Simulation summary

We ran PET-OMat-S (machine-learned potential) on Sb substituting for Sn in Sr4SnO6 (space group R-3c) (1 in 4) and found that its energy of substitution is 0.6 eV. We ran r²SCAN+D3(BJ)-ATM on a Ca(Mg) center in Mg₂C₃ (magnesium sesquicarbide) (space group C2/m) (substitution level 1/24) and found that its energy of substitution is -0.7 eV. We ran BEEF-vdW on Ga substituting for Ge in SrMg6Ge2 (space group P4/mmm) (1 in 8) and found that its energy of substitution is 0.2 eV. We ran SevenNet-l3i5 (machine-learned potential) on a Sc(Pt) center in 1T-platinum disulfide (substitution level 1/9) (remark: doubtful: it includes the strain energy of another functional's geometry) and found that its energy of substitution is -2.8 eV. When a Sn(Sb) center (site 2 of 2) in SbS₂ (space group C2/m) (substitution level 1/12) is calculated with HSE06+D3(BJ) (remark: doubtful: it includes the strain energy of another functional's geometry), the energy of substitution is 0.3 eV. When a Se(Si) center in α-cristobalite silica (substitution level 1/8) is calculated with HSE06, the energy of substitution is 8.6 eV. We ran HSE06 on an In(Au) center (12-fold site) in Sr-Pd-Au compound Sr₂Pd₅Au₅ (space group Pmmm) (substitution level 1/10) and found that its energy of substitution is -0.7 eV. We ran HSE06 on Mn substituting for Fe in FeCo3PtNi3 (space group R-3m) (1 in 4) (remark: doubtful: it includes the strain energy of another functional's geometry) and found that its energy of substitution is -0.1 eV.